Relaxed structures from a DFT study of an adlayer of chd on Al/Ru-terminated RuAl(110)

They can include metastable forms and reference structures, such as a clean host or a free molecule. Learned potentials proposed many of the starting structures, and made any amorphous part.

A slab (Al32C6H8Ru32), relaxed in rev-vdW-DF2 with the first 32 atoms held:
78
Lattice="10.3674 0 0 -3.4558 9.7744 0 0 0 25" pbc="T T F"
Ru 0.864 1.222 6
Al 3.456 1.222 6
Ru 6.048 1.222 6
Al 8.639 1.222 6
Al 0 3.665 6
Ru 2.592 3.665 6
Al 5.184 3.665 6
Ru 7.776 3.665 6
Ru -0.864 6.109 6
Al 1.728 6.109 6
Ru 4.32 6.109 6
Al 6.912 6.109 6
Al -1.728 8.553 6
Ru 0.864 8.553 6
Al 3.456 8.553 6
Ru 6.048 8.553 6
Al 0 0 8.116
Ru 2.592 0 8.116
Al 5.184 0 8.116
Ru 7.776 0 8.116
Ru -0.864 2.444 8.116
Al 1.728 2.444 8.116
Ru 4.32 2.444 8.116
Al 6.912 2.444 8.116
Al -1.728 4.887 8.116
Ru 0.864 4.887 8.116
Al 3.456 4.887 8.116
Ru 6.048 4.887 8.116
Ru -2.592 7.331 8.116
Al 0 7.331 8.116
Ru 2.592 7.331 8.116
Al 5.184 7.331 8.116
Ru 0.874 1.212 10.21
Al 3.459 1.231 10.206
Ru 6.041 1.225 10.216
Al 8.637 1.233 10.214
Al -0.003 3.655 10.198
Ru 2.593 3.666 10.207
Al 5.189 3.683 10.231
Ru 7.761 3.674 10.206
Ru -0.859 6.109 10.211
Al 1.73 6.115 10.213
Ru 4.325 6.108 10.212
Al -1.754 8.53 10.21
Ru 0.847 8.563 10.214
Al 3.441 8.554 10.204
Ru 6.04 8.561 10.21
Al 6.921 6.125 10.295
Al 10.347 0.005 12.327
Ru -0.835 2.448 12.294
Al 1.762 2.407 12.343
Ru 4.331 2.435 12.297
Ru 0.889 4.839 12.287
Al 3.468 4.888 12.319
Al 8.636 4.894 12.253
Al 0.009 7.293 12.345
Ru 2.584 7.346 12.3
Al 5.189 7.321 12.27
Ru -0.87 9.745 12.273
Ru 4.295 9.769 12.292
Al 5.162 0.004 12.354
Al 6.937 2.45 12.353
Ru 6.072 4.864 12.489
Ru -2.553 7.359 12.504
H -0.87 5.052 14.405
C 5.9 6.017 14.457
C 6.877 7.12 14.53
C 6.318 4.671 14.682
H 4.864 6.29 14.687
C -2.1 6.86 14.67
H 6.486 8.087 14.858
H 5.538 3.98 15.018
C -1.615 5.485 15.117
H -1.505 7.691 15.059
H 8.024 3.438 15.221
C 7.641 4.456 15.4
H -1.019 5.618 16.037
H 7.399 4.504 16.48

A slab (Al32C6H8Ru32), relaxed in rev-vdW-DF2 with the first 32 atoms held:
78
Lattice="10.3674 0 0 -3.4558 9.7744 0 0 0 25" pbc="T T F"
Ru 0.864 1.222 6
Al 3.456 1.222 6
Ru 6.048 1.222 6
Al 8.639 1.222 6
Al 0 3.665 6
Ru 2.592 3.665 6
Al 5.184 3.665 6
Ru 7.776 3.665 6
Ru -0.864 6.109 6
Al 1.728 6.109 6
Ru 4.32 6.109 6
Al 6.912 6.109 6
Al -1.728 8.553 6
Ru 0.864 8.553 6
Al 3.456 8.553 6
Ru 6.048 8.553 6
Al 0 0 8.116
Ru 2.592 0 8.116
Al 5.184 0 8.116
Ru 7.776 0 8.116
Ru -0.864 2.444 8.116
Al 1.728 2.444 8.116
Ru 4.32 2.444 8.116
Al 6.912 2.444 8.116
Al -1.728 4.887 8.116
Ru 0.864 4.887 8.116
Al 3.456 4.887 8.116
Ru 6.048 4.887 8.116
Ru -2.592 7.331 8.116
Al 0 7.331 8.116
Ru 2.592 7.331 8.116
Al 5.184 7.331 8.116
Ru 0.879 1.204 10.191
Ru 6.052 1.218 10.219
Al 8.653 1.238 10.206
Al -0.017 3.652 10.213
Ru 2.593 3.667 10.231
Ru 7.755 3.677 10.194
Ru -0.848 6.1 10.209
Al 1.741 6.125 10.21
Ru 4.34 6.098 10.197
Al 6.927 6.127 10.229
Al -1.73 8.545 10.238
Al 3.451 8.531 10.211
Ru 0.844 8.561 10.195
Ru 6.04 8.562 10.204
Al 3.469 1.239 10.258
Al 5.159 3.632 10.252
Al 1.648 2.48 12.241
Al 0.046 0.004 12.331
Al 6.9 2.435 12.29
Ru 9.469 2.439 12.314
Ru 0.829 4.933 12.292
Al 3.441 4.897 12.29
Ru 6.051 4.879 12.279
Al 8.62 4.885 12.346
Ru -2.582 7.331 12.318
Ru 2.601 7.317 12.313
Al 5.196 7.319 12.337
Al -0.002 7.389 12.338
Al 1.792 9.737 12.252
Ru 4.371 9.766 12.279
Ru 2.626 0.072 12.395
Ru 4.282 2.461 12.768
H 2.756 0.079 14.312
C 3.1 1.189 14.328
C 4.52 1.317 14.608
H 5.173 0.447 14.745
C 4.02 3.681 14.68
H 1.907 4.128 14.721
C 4.999 2.643 14.817
H 4.411 4.702 14.783
H 1.137 1.939 14.901
H 6.046 2.843 15.056
C 2.187 2.022 15.229
C 2.633 3.492 15.27
H 2.232 1.583 16.242
H 2.636 3.869 16.309

A slab (Al32C6H8Ru32), relaxed in rev-vdW-DF2 with the first 32 atoms held:
78
Lattice="10.3674 0 0 -3.4558 9.7744 0 0 0 25" pbc="T T F"
Ru 0.864 1.222 6
Al 3.456 1.222 6
Ru 6.048 1.222 6
Al 8.639 1.222 6
Al 0 3.665 6
Ru 2.592 3.665 6
Al 5.184 3.665 6
Ru 7.776 3.665 6
Ru -0.864 6.109 6
Al 1.728 6.109 6
Ru 4.32 6.109 6
Al 6.912 6.109 6
Al -1.728 8.553 6
Ru 0.864 8.553 6
Al 3.456 8.553 6
Ru 6.048 8.553 6
Al 0 0 8.116
Ru 2.592 0 8.116
Al 5.184 0 8.116
Ru 7.776 0 8.116
Ru -0.864 2.444 8.116
Al 1.728 2.444 8.116
Ru 4.32 2.444 8.116
Al 6.912 2.444 8.116
Al -1.728 4.887 8.116
Ru 0.864 4.887 8.116
Al 3.456 4.887 8.116
Ru 6.048 4.887 8.116
Ru -2.592 7.331 8.116
Al 0 7.331 8.116
Ru 2.592 7.331 8.116
Al 5.184 7.331 8.116
Ru 0.86 1.236 10.19
Al 3.455 1.22 10.206
Ru 6.063 1.219 10.223
Al 0.004 3.672 10.218
Ru 2.587 3.661 10.196
Al 5.19 3.665 10.215
Ru 7.792 3.659 10.191
Ru -0.864 6.11 10.199
Al 1.731 6.123 10.237
Ru 4.309 6.112 10.209
Al 6.913 6.098 10.204
Ru 0.87 8.538 10.218
Al -1.727 8.56 10.209
Ru 6.039 8.552 10.226
Al 8.625 1.19 10.259
Al 3.449 8.545 10.286
Al 5.16 0.022 12.232
Al 0.013 0.016 12.286
Ru 2.57 0.018 12.301
Ru -0.849 2.459 12.302
Al 1.719 2.45 12.339
Ru 4.294 2.46 12.299
Al 6.924 2.457 12.286
Al -1.707 4.873 12.331
Ru 0.874 4.879 12.301
Al 3.474 4.881 12.285
Ru 6.071 4.894 12.304
Ru -2.574 7.305 12.286
Al -0.024 7.321 12.316
Al 5.181 7.334 12.261
Ru 2.534 7.353 12.541
Ru 4.338 9.748 12.576
H 3.022 6.427 13.967
C 6.468 0.102 14.431
C 2.332 8.563 14.422
H 5.828 0.969 14.641
C 5.167 8.801 14.551
C 7.87 0.236 14.682
C 3.079 7.35 14.813
H 1.294 8.604 14.771
H 6.243 8.877 14.75
H 5.131 6.64 14.878
H 8.299 1.174 15.042
C 4.552 7.541 15.155
H 2.539 6.768 15.577
H 4.644 7.635 16.256

A slab (Al32C6H8Ru32), relaxed in rev-vdW-DF2 with the first 32 atoms held:
78
Lattice="10.3674 0 0 -3.4558 9.7744 0 0 0 25" pbc="T T F"
Ru 0.864 1.222 6
Al 3.456 1.222 6
Ru 6.048 1.222 6
Al 8.639 1.222 6
Al 0 3.665 6
Ru 2.592 3.665 6
Al 5.184 3.665 6
Ru 7.776 3.665 6
Ru -0.864 6.109 6
Al 1.728 6.109 6
Ru 4.32 6.109 6
Al 6.912 6.109 6
Al -1.728 8.553 6
Ru 0.864 8.553 6
Al 3.456 8.553 6
Ru 6.048 8.553 6
Al 0 0 8.116
Ru 2.592 0 8.116
Al 5.184 0 8.116
Ru 7.776 0 8.116
Ru -0.864 2.444 8.116
Al 1.728 2.444 8.116
Ru 4.32 2.444 8.116
Al 6.912 2.444 8.116
Al -1.728 4.887 8.116
Ru 0.864 4.887 8.116
Al 3.456 4.887 8.116
Ru 6.048 4.887 8.116
Ru -2.592 7.331 8.116
Al 0 7.331 8.116
Ru 2.592 7.331 8.116
Al 5.184 7.331 8.116
Ru 0.849 1.23 10.209
Al 3.441 1.203 10.228
Ru 6.028 1.233 10.197
Al 8.627 1.205 10.21
Al 0.018 3.679 10.213
Ru 2.613 3.654 10.195
Ru 7.775 3.663 10.231
Ru -0.878 6.126 10.19
Al 1.715 6.093 10.206
Ru 4.316 6.113 10.219
Ru 0.872 8.543 10.204
Ru 6.068 8.544 10.196
Al -1.725 8.56 10.238
Al 3.461 8.573 10.212
Al 5.21 3.698 10.252
Al 6.899 6.091 10.258
Al -1.646 4.851 12.241
Ru 2.584 -0.001 12.318
Al 5.173 0.01 12.337
Ru 7.768 0.013 12.313
Ru -0.828 2.398 12.292
Al 1.748 2.445 12.346
Al 6.927 2.433 12.291
Ru 4.318 2.45 12.278
Ru 0.901 4.891 12.313
Al 3.47 4.894 12.292
Al -0.044 7.327 12.33
Ru 2.543 7.338 12.279
Al 5.122 7.367 12.253
Al 6.915 9.716 12.338
Ru 7.743 7.259 12.394
Ru 6.09 4.868 12.771
C 7.278 6.141 14.326
H 7.624 7.252 14.31
C 5.86 6.013 14.612
H 8.473 3.2 14.721
C 6.36 3.65 14.681
H 5.208 6.885 14.748
H 5.969 2.63 14.786
C 5.38 4.688 14.822
H -1.123 5.39 14.89
H 4.335 4.489 15.065
C 8.196 5.308 15.223
C 7.748 3.839 15.269
H 8.157 5.748 16.236
H 7.745 3.465 16.31

A slab (Al32C6H8Ru32), relaxed in rev-vdW-DF2 with the first 32 atoms held:
78
Lattice="10.3674 0 0 -3.4558 9.7744 0 0 0 25" pbc="T T F"
Ru 0.864 1.222 6
Al 3.456 1.222 6
Ru 6.048 1.222 6
Al 8.639 1.222 6
Al 0 3.665 6
Ru 2.592 3.665 6
Al 5.184 3.665 6
Ru 7.776 3.665 6
Ru -0.864 6.109 6
Al 1.728 6.109 6
Ru 4.32 6.109 6
Al 6.912 6.109 6
Al -1.728 8.553 6
Ru 0.864 8.553 6
Al 3.456 8.553 6
Ru 6.048 8.553 6
Al 0 0 8.116
Ru 2.592 0 8.116
Al 5.184 0 8.116
Ru 7.776 0 8.116
Ru -0.864 2.444 8.116
Al 1.728 2.444 8.116
Ru 4.32 2.444 8.116
Al 6.912 2.444 8.116
Al -1.728 4.887 8.116
Ru 0.864 4.887 8.116
Al 3.456 4.887 8.116
Ru 6.048 4.887 8.116
Ru -2.592 7.331 8.116
Al 0 7.331 8.116
Ru 2.592 7.331 8.116
Al 5.184 7.331 8.116
Ru 0.882 1.206 10.197
Ru 6.053 1.219 10.219
Al 8.658 1.233 10.212
Al -0.011 3.647 10.211
Ru 2.59 3.664 10.231
Ru 7.762 3.681 10.195
Ru -0.85 6.097 10.209
Al 1.735 6.129 10.213
Ru 4.342 6.101 10.19
Al 6.918 6.114 10.238
Al -1.74 8.532 10.228
Al 3.445 8.534 10.205
Ru 0.846 8.568 10.194
Ru 6.037 8.557 10.204
Al 3.479 1.256 10.252
Al 5.172 3.647 10.258
Al 3.395 4.951 12.241
Ru 2.6 -0.001 12.278
Al 5.187 0.014 12.291
Ru -0.848 2.439 12.313
Al 6.969 2.395 12.251
Al 1.713 2.454 12.292
Ru 0.81 4.905 12.292
Al 8.585 4.87 12.337
Ru -2.588 7.321 12.318
Al 5.197 7.286 12.331
Al -0.004 7.35 12.346
Ru 2.585 7.365 12.313
Ru 4.344 9.728 12.279
Al -3.441 9.766 12.337
Ru 5.993 4.83 12.394
Ru 4.29 2.474 12.768
C 5.102 4.011 14.325
H 6.038 4.702 14.31
C 5.448 2.629 14.608
C 3.052 2.324 14.682
H 6.486 2.3 14.743
H 1.933 4.171 14.725
H 2.217 1.62 14.787
C 4.355 1.74 14.819
H 3.746 5.619 14.896
H 4.51 0.686 15.058
C 4.015 4.602 15.227
C 2.775 3.696 15.272
H 4.447 4.707 16.238
H 2.423 3.569 16.312

A slab (Al32C12H16Ru32), relaxed in rev-vdW-DF2 with the first 32 atoms held:
92
Lattice="10.3674 0 0 -3.4558 9.7744 0 0 0 25" pbc="T T F"
Ru 0.864 1.222 6
Al 3.456 1.222 6
Ru 6.048 1.222 6
Al 8.639 1.222 6
Al 0 3.665 6
Ru 2.592 3.665 6
Al 5.184 3.665 6
Ru 7.776 3.665 6
Ru -0.864 6.109 6
Al 1.728 6.109 6
Ru 4.32 6.109 6
Al 6.912 6.109 6
Al -1.728 8.553 6
Ru 0.864 8.553 6
Al 3.456 8.553 6
Ru 6.048 8.553 6
Al 0 0 8.116
Ru 2.592 0 8.116
Al 5.184 0 8.116
Ru 7.776 0 8.116
Ru -0.864 2.444 8.116
Al 1.728 2.444 8.116
Ru 4.32 2.444 8.116
Al 6.912 2.444 8.116
Al -1.728 4.887 8.116
Ru 0.864 4.887 8.116
Al 3.456 4.887 8.116
Ru 6.048 4.887 8.116
Ru -2.592 7.331 8.116
Al 0 7.331 8.116
Ru 2.592 7.331 8.116
Al 5.184 7.331 8.116
Ru 0.849 1.234 10.21
Al 3.457 1.222 10.22
Ru 6.064 1.21 10.211
Ru 2.576 3.676 10.211
Al 5.175 3.652 10.196
Ru 7.772 3.654 10.2
Ru -0.854 6.117 10.2
Ru 4.309 6.1 10.199
Al 6.912 6.109 10.199
Ru 0.88 8.541 10.212
Al -1.719 8.566 10.196
Ru 6.051 8.565 10.199
Al 8.64 1.222 10.275
Al -0.004 3.669 10.283
Al 1.728 6.109 10.277
Al 3.46 8.549 10.283
Al 8.627 4.898 12.216
Al 5.197 7.32 12.212
Al 5.144 0.027 12.29
Al 10.317 0.04 12.318
Al 1.769 2.416 12.289
Al 6.964 2.403 12.32
Ru 4.351 2.486 12.3
Al 3.401 4.922 12.321
Ru 6.031 4.863 12.27
Al 0.056 7.296 12.323
Ru -2.574 7.354 12.271
Ru -0.894 9.732 12.3
Ru -0.852 2.495 12.489
Ru 0.816 4.861 12.49
Ru 2.642 7.357 12.491
Ru 4.311 9.723 12.489
H 7.266 4.468 14.487
H 5.247 5.857 14.542
H 6.575 7.735 14.465
C -0.116 2.847 14.571
C 8.835 2.963 14.616
C 0.735 4.046 14.569
C 0.153 5.342 14.618
H -1.776 6.348 14.558
C 3.319 6.867 14.614
C 2.74 8.164 14.571
C 5.008 9.243 14.61
C 3.592 9.362 14.572
H 6.579 0.514 14.917
H 0.357 1.92 14.91
H 1.766 3.906 14.907
H 1.709 8.304 14.913
H 9.009 0.343 14.974
H 8.294 2.087 14.979
H 0.8 6.145 14.979
H 2.673 6.064 14.977
C 8.187 4.26 15.083
C -1.279 5.516 15.108
C 4.754 6.69 15.096
C 5.658 7.944 15.069
H 7.813 4.076 16.107
H 4.687 6.329 16.14
H 6.041 8.125 16.09
H -1.207 5.875 16.152

A slab (Al32C12H16Ru32), relaxed in rev-vdW-DF2 with the first 32 atoms held:
92
Lattice="10.3674 0 0 -3.4558 9.7744 0 0 0 25" pbc="T T F"
Ru 0.864 1.222 6
Al 3.456 1.222 6
Ru 6.048 1.222 6
Al 8.639 1.222 6
Al 0 3.665 6
Ru 2.592 3.665 6
Al 5.184 3.665 6
Ru 7.776 3.665 6
Ru -0.864 6.109 6
Al 1.728 6.109 6
Ru 4.32 6.109 6
Al 6.912 6.109 6
Al -1.728 8.553 6
Ru 0.864 8.553 6
Al 3.456 8.553 6
Ru 6.048 8.553 6
Al 0 0 8.116
Ru 2.592 0 8.116
Al 5.184 0 8.116
Ru 7.776 0 8.116
Ru -0.864 2.444 8.116
Al 1.728 2.444 8.116
Ru 4.32 2.444 8.116
Al 6.912 2.444 8.116
Al -1.728 4.887 8.116
Ru 0.864 4.887 8.116
Al 3.456 4.887 8.116
Ru 6.048 4.887 8.116
Ru -2.592 7.331 8.116
Al 0 7.331 8.116
Ru 2.592 7.331 8.116
Al 5.184 7.331 8.116
Ru 0.85 1.222 10.193
Ru 6.048 1.223 10.22
Al 8.617 1.202 10.23
Al 5.172 3.638 10.23
Al -0.01 3.673 10.195
Ru 2.587 3.679 10.193
Ru 7.77 3.657 10.214
Ru -0.858 6.117 10.214
Al 1.739 6.137 10.23
Ru 4.324 6.096 10.193
Al 6.922 6.102 10.195
Al -1.706 8.572 10.23
Ru 0.862 8.552 10.22
Ru 6.061 8.553 10.193
Al 3.451 1.225 10.303
Al 3.46 8.549 10.303
Al 5.183 0 12.24
Al 1.715 2.454 12.186
Al 5.196 7.322 12.188
Al -0.001 0.001 12.3
Al 6.888 2.413 12.348
Ru 9.484 2.469 12.279
Al -1.728 4.888 12.339
Ru 0.836 4.899 12.277
Al 3.456 4.887 12.302
Ru 6.075 4.877 12.278
Ru -2.574 7.307 12.278
Al 0.022 7.363 12.348
Ru 2.546 0.023 12.518
Ru 4.28 2.477 12.52
Ru 2.63 7.297 12.52
Ru 4.364 9.752 12.518
H 0.268 2.085 14.421
H 6.637 7.696 14.425
H 1.586 3.947 14.452
H 5.321 5.833 14.46
C 3.253 0.458 14.574
C 1.834 0.564 14.611
C 4.104 1.657 14.575
C 3.535 2.961 14.615
C 3.371 6.818 14.617
C 2.8 8.121 14.574
C 5.07 9.216 14.613
C 3.651 9.321 14.573
H 9.044 0.321 15.007
H 6.651 0.464 14.956
H 5.12 1.531 14.958
C 1.181 1.875 15.037
C 2.083 3.141 15.049
H 4.192 3.742 15.01
H 2.714 6.037 15.011
C 5.724 7.906 15.04
H 1.784 8.248 14.955
H 0.251 9.315 14.959
H -2.141 9.46 15.005
C 4.823 6.64 15.053
H 0.791 1.72 16.06
H 2.108 3.536 16.081
H 4.795 6.248 16.087
H 6.113 8.063 16.063

A slab (Al32C12H16Ru32), relaxed in rev-vdW-DF2 with the first 32 atoms held:
92
Lattice="10.3674 0 0 -3.4558 9.7744 0 0 0 25" pbc="T T F"
Ru 0.864 1.222 6
Al 3.456 1.222 6
Ru 6.048 1.222 6
Al 8.639 1.222 6
Al 0 3.665 6
Ru 2.592 3.665 6
Al 5.184 3.665 6
Ru 7.776 3.665 6
Ru -0.864 6.109 6
Al 1.728 6.109 6
Ru 4.32 6.109 6
Al 6.912 6.109 6
Al -1.728 8.553 6
Ru 0.864 8.553 6
Al 3.456 8.553 6
Ru 6.048 8.553 6
Al 0 0 8.116
Ru 2.592 0 8.116
Al 5.184 0 8.116
Ru 7.776 0 8.116
Ru -0.864 2.444 8.116
Al 1.728 2.444 8.116
Ru 4.32 2.444 8.116
Al 6.912 2.444 8.116
Al -1.728 4.887 8.116
Ru 0.864 4.887 8.116
Al 3.456 4.887 8.116
Ru 6.048 4.887 8.116
Ru -2.592 7.331 8.116
Al 0 7.331 8.116
Ru 2.592 7.331 8.116
Al 5.184 7.331 8.116
Ru 0.862 1.21 10.205
Ru 6.054 1.222 10.217
Al -0.014 3.655 10.22
Ru 2.591 3.687 10.193
Al 5.18 3.658 10.191
Ru 7.78 3.659 10.207
Ru -0.85 6.093 10.218
Al 1.738 6.148 10.238
Ru 4.317 6.109 10.19
Al 6.916 6.099 10.205
Al -1.724 8.54 10.212
Ru 6.04 8.546 10.189
Ru 0.851 8.568 10.218
Al 3.458 1.229 10.291
Al 8.639 1.227 10.266
Al 3.455 8.552 10.292
Al 5.181 0.011 12.246
Al 1.748 2.468 12.189
Al 5.2 7.298 12.237
Al 6.966 2.415 12.306
Ru 6.027 4.824 12.277
Ru 0.824 4.926 12.284
Al 3.436 4.934 12.307
Al 8.61 4.861 12.333
Ru -2.575 7.288 12.284
Al 0.022 7.351 12.331
Al 6.902 9.731 12.268
Ru -0.773 2.473 12.396
Ru 4.29 2.502 12.467
Ru 2.629 7.342 12.508
Ru -0.888 9.765 12.457
Ru 4.348 9.754 12.482
C 0.747 2.155 14.137
H 1.408 4.275 14.149
C 1.434 0.828 14.324
H -0.332 2.082 14.431
C 2.858 0.781 14.466
C 3.595 2.067 14.475
H 6.323 7.719 14.477
C 2.568 8.329 14.52
C 3.459 9.5 14.531
C 4.871 9.35 14.64
C 3.098 7.016 14.672
H 0.851 0.035 14.806
C 1.404 3.363 14.838
H 1.53 8.511 14.813
H 6.466 0.671 14.853
H 4.626 1.945 14.863
H 4.963 5.919 14.915
H 8.851 0.454 15.028
H 2.386 6.266 15.032
H -0.174 9.705 15.018
C 5.469 8.031 15.125
C 2.846 3.116 15.299
H 3.405 4.064 15.33
C 4.483 6.846 15.283
H 0.777 3.7 15.682
H 5.935 8.221 16.109
H 2.804 2.74 16.342
H 4.315 6.684 16.365

A slab (Al32C18H24Ru32), relaxed in rev-vdW-DF2 with the first 32 atoms held:
106
Lattice="10.3674 0 0 -3.4558 9.7744 0 0 0 25" pbc="T T F"
Ru 0.864 1.222 6
Al 3.456 1.222 6
Ru 6.048 1.222 6
Al 8.639 1.222 6
Al 0 3.665 6
Ru 2.592 3.665 6
Al 5.184 3.665 6
Ru 7.776 3.665 6
Ru -0.864 6.109 6
Al 1.728 6.109 6
Ru 4.32 6.109 6
Al 6.912 6.109 6
Al -1.728 8.553 6
Ru 0.864 8.553 6
Al 3.456 8.553 6
Ru 6.048 8.553 6
Al 0 0 8.116
Ru 2.592 0 8.116
Al 5.184 0 8.116
Ru 7.776 0 8.116
Ru -0.864 2.444 8.116
Al 1.728 2.444 8.116
Ru 4.32 2.444 8.116
Al 6.912 2.444 8.116
Al -1.728 4.887 8.116
Ru 0.864 4.887 8.116
Al 3.456 4.887 8.116
Ru 6.048 4.887 8.116
Ru -2.592 7.331 8.116
Al 0 7.331 8.116
Ru 2.592 7.331 8.116
Al 5.184 7.331 8.116
Ru 0.846 1.24 10.218
Al 3.43 1.191 10.221
Ru 6.02 1.209 10.158
Al 8.626 1.207 10.229
Al 0.024 3.694 10.231
Ru 2.628 3.659 10.205
Al 5.223 3.703 10.23
Ru 7.801 3.679 10.193
Ru -0.873 6.134 10.209
Ru 4.322 6.098 10.21
Ru 0.855 8.543 10.198
Al 3.452 8.539 10.246
Al 1.728 6.089 10.278
Al 6.908 6.125 10.276
Ru 6.044 8.549 10.254
Al -1.739 8.575 10.306
Al 6.887 2.409 12.134
Al 10.336 0.049 12.236
Al -1.725 4.94 12.241
Al -0.006 7.358 12.242
Al 1.738 2.448 12.279
Ru 4.31 2.45 12.25
Ru 9.453 2.48 12.333
Al 3.462 4.903 12.268
Al 5.17 7.274 12.296
Al 1.704 9.747 12.254
Ru 7.683 0.092 12.369
Ru 2.64 0.021 12.497
Ru 6.061 4.76 12.544
Ru 0.883 4.853 12.478
Ru 2.632 7.299 12.477
Ru 7.724 7.397 12.497
H 4.464 2.26 14.141
C 8.123 2.669 14.091
H -1.888 6.93 14.062
C 7.374 1.387 14.207
C 0.195 0.277 14.349
C 1.583 0.759 14.348
C 7.364 3.926 14.335
C 1.39 7.165 14.339
C 6.886 8.575 14.271
C 0.656 5.886 14.437
H 8.047 0.545 14.481
H 9.145 2.699 14.535
H 3.476 4.24 14.502
H 0.799 8.07 14.463
H 1.709 1.817 14.624
C 5.952 3.926 14.575
H 5.855 8.313 14.55
C 1.349 4.667 14.67
C 2.773 7.241 14.683
C -0.834 9.605 14.701
H 7.956 4.744 14.76
H -0.388 5.939 14.756
C -2.456 7.659 14.847
C 5.251 2.611 14.903
H 9.847 0.833 14.962
H 3.128 8.226 15.007
H 3.531 0.289 15.107
H 0.741 3.86 15.093
H 5.647 0.497 15.18
C 6.202 1.45 15.171
C 2.777 4.716 15.207
H 5.59 4.783 15.151
H 7.444 6.903 15.501
C -1.332 8.427 15.535
C 3.292 6.12 15.556
H 4.393 6.123 15.583
H 4.604 2.753 15.786
H -0.526 7.754 15.85
H 2.826 4.088 16.116
H 6.617 1.586 16.193
H -1.764 8.841 16.47
H 2.967 6.365 16.588

A slab (Al32C18H24Ru32), relaxed in rev-vdW-DF2 with the first 32 atoms held:
106
Lattice="10.3674 0 0 -3.4558 9.7744 0 0 0 25" pbc="T T F"
Ru 0.864 1.222 6
Al 3.456 1.222 6
Ru 6.048 1.222 6
Al 8.639 1.222 6
Al 0 3.665 6
Ru 2.592 3.665 6
Al 5.184 3.665 6
Ru 7.776 3.665 6
Ru -0.864 6.109 6
Al 1.728 6.109 6
Ru 4.32 6.109 6
Al 6.912 6.109 6
Al -1.728 8.553 6
Ru 0.864 8.553 6
Al 3.456 8.553 6
Ru 6.048 8.553 6
Al 0 0 8.116
Ru 2.592 0 8.116
Al 5.184 0 8.116
Ru 7.776 0 8.116
Ru -0.864 2.444 8.116
Al 1.728 2.444 8.116
Ru 4.32 2.444 8.116
Al 6.912 2.444 8.116
Al -1.728 4.887 8.116
Ru 0.864 4.887 8.116
Al 3.456 4.887 8.116
Ru 6.048 4.887 8.116
Ru -2.592 7.331 8.116
Al 0 7.331 8.116
Ru 2.592 7.331 8.116
Al 5.184 7.331 8.116
Ru 0.824 1.233 10.201
Ru 6.03 1.22 10.201
Al 8.604 1.163 10.21
Ru 7.777 3.633 10.176
Al 0.01 3.704 10.202
Ru 2.594 3.677 10.195
Al 5.197 3.669 10.217
Ru -0.865 6.136 10.212
Ru 4.324 6.106 10.202
Ru 6.073 8.533 10.219
Al -1.707 8.595 10.25
Ru 0.868 8.556 10.22
Al 3.447 1.234 10.282
Al 1.717 6.1 10.286
Al 6.917 6.101 10.267
Al 3.467 8.542 10.29
Al 5.211 0.019 12.236
Ru 9.521 2.385 12.228
Al 1.738 2.462 12.163
Al 8.63 4.824 12.179
Al 5.192 7.308 12.241
Al 6.922 2.379 12.254
Al 3.423 4.918 12.263
Al -0.003 7.368 12.288
Al -3.408 9.727 12.347
Ru 6.141 4.833 12.428
Ru -2.561 7.336 12.425
Ru 2.62 0.139 12.522
Ru 4.342 2.55 12.455
Ru 0.712 4.857 12.47
Ru 2.611 7.286 12.463
Ru 4.378 9.734 12.533
H 1.51 3.869 14.076
H 8.475 3.209 14.259
C 7.295 5.082 14.284
C -0.249 5.689 14.339
C -1.252 6.843 14.27
C 7.729 6.493 14.399
H 5.338 6.699 14.436
C 3.057 9.422 14.365
H 5.859 0.494 14.54
C 3.429 0.669 14.538
C 4.202 1.925 14.538
C 3.554 3.193 14.511
C 2.409 8.105 14.479
C 2.006 0.689 14.611
H 0.306 2.033 14.746
H 6.253 4.932 14.651
H 0.695 6.083 14.745
C 3.194 6.938 14.652
C 4.432 9.604 14.724
H -0.959 7.741 14.831
H 1.369 8.081 14.811
C 2.089 3.284 14.869
H 4.147 4.022 14.912
H 0.486 9.572 14.949
H 5.194 1.913 14.999
C 8.243 4.061 14.952
H 2.661 6.063 15.035
H 7.099 7.183 14.963
H -1.921 9.564 15.028
H 8.161 0.832 15.074
C 1.344 1.955 15.129
C 4.617 7.079 15.176
C -0.819 4.706 15.384
C 5.015 8.504 15.583
H 6.112 8.595 15.646
H -0.103 3.928 15.664
H 7.733 3.597 15.817
H 1.987 3.938 15.753
H 4.74 6.41 16.049
H 1.256 1.829 16.227
H -1.006 5.303 16.302
H 4.642 8.686 16.613
